First-principles data

Within DFT-PBEsol, TiC/3 nm HfO2/0.7 nm SiO2 (O-plane vacancies: 3, contact-plane vacancies: 4, 2nd plane: 2 O) is found to have a work of separation (WoS) of 9.42 J/m^2.
Within DFT-PBE, NbC on 2.5 nm HfO2 and 0.7 nm SiO2, oxygen plane with 3 N, contact plane with 4 Ga is found to have a work of separation (WoS) of 4.25 J/m^2.
Zr3Si5 on Si, 2/3 Ga in plane 1, doped to 3 × 10²⁰ cm⁻³ was studied in LDA, where its work of separation (WoS) equals 2.95 J/m^2, its depth of the Fermi level EF inside the slab's energy bands equals 0.00 eV, its log₁₀ ρc (n-type) equals -9.24 Ω cm² and its log₁₀ of the contact resistivity for p-type doping equals -8.87 Ω cm².
the Σ = 5 (210) CSL boundary in Cu with C and Nb segregants was studied in PBE, where its work of separation (WoS) equals 2.69 J/m^2, its grain boundary segregation energy equals -1.55 eV per solute and its grain boundary expansion equals 1.02 Å.
Within DFT-PBEsol, NiSi2 on Si, type A, 3/3 B in plane 0, doped to 3 × 10²⁰ cm⁻³ is found to have a work of separation (WoS) of 2.92 J/m^2 and a depth of the Fermi level EF inside the slab's energy bands of 0.00 eV.
Within PBEsol rigid separation, MoC on 2.3 nm HfO2 and 0.4 nm SiO2, cap plane with 1 Sc, oxygen plane with 3 N, contact plane with 2 Re is found to have a work of separation (WoS) of 7.29 J/m^2.
Within PBEsol rigid separation, the high-k/metal gate stack of TiN, 2.1 nm HfO2 and 0.5 nm interfacial SiO2 whose cap plane contains 1 Y, oxygen plane 3 N and contact plane 4 Mo is found to have a work of separation (WoS) of 7.70 J/m^2.
the NbN/1.4 nm HfO2/0.8 nm SiO2 gate stack whose O layer contains 1 C and 2 N, whose contact layer contains 2 Hf and 2 Y and whose second atomic layer contains 4 C was studied in DFT-PBEsol, where its work of separation (WoS) equals 7.81 J/m^2.
Within PBEsol rigid separation, TaC on 2.3 nm HfO2 and 0.5 nm SiO2, oxygen plane with 3 N, contact plane with 3 Ru is found to have a work of separation (WoS) of 6.08 J/m^2.
Within DFT-PBEsol, the HfN/2.2 nm HfO2/0.7 nm SiO2 gate stack with 3 N in the O layer is found to have a work of separation (WoS) of 8.56 J/m^2.
the WC/1.8 nm HfO2/0.5 nm SiO2 gate stack (cap plane: 2 Y, contact plane: 2 Ta) was studied in DFT-PBE, where its work of separation (WoS) equals 4.98 J/m^2.
Within DFT-PBEsol, the Al–Si–GaP(110) junction with 1 atomic planes of Si is found to have a work of separation (WoS) of 2.39 J/m^2.